Computed values

the AlN (112̄0) surface (film 7.8 angstroms in thickness) was studied in DFT (PBE), where its surface energy per unit area equals 2.22 J/m2.

the MgLa₃ (1 1 1) surface (Pm3̄m) (film 5.8 angstroms in thickness) was studied in MACE-MPA-0 (machine-learned potential), where its surface energy per unit area equals 0.58 J/m2.

The (100) surface of NiCu2 (Immm) (6.2 Å film) was studied in PET-OMat-S (machine-learned potential), where its surface energy per unit area equals 1.95 J/m2.

Within MACE-MPA-0 (machine-learned potential), the SbAs (112̄0) surface (R3m) (film 6.1 angstroms in thickness) is found to have a surface energy per unit area of 0.50 J/m2.

Within DFT (r2SCAN), the (0 0 1) surface of clausthalite (PbSe) (film 6.2 angstroms in thickness) is found to have a surface energy per unit area of 0.16 J/m2.

the AlGaNP (112̄0) surface (P3m1) (film 5.3 angstroms in thickness) was studied in DFT (PBE), where its surface energy per unit area equals 0.62 J/m2.

the TeS₃ (1 1 1) surface (Im3̄m) (film 4.8 angstroms in thickness) was studied in DFT (PBE), where its surface energy per unit area equals 0.00 J/m2.

the AlGa₂PAs₂ (112̄0) surface (P3m1) (film 7.9 angstroms in thickness) was studied in PBEsol+D3 (remark: doubtful: it includes the strain energy of another functional's geometry), where its surface energy per unit area equals 0.96 J/m2.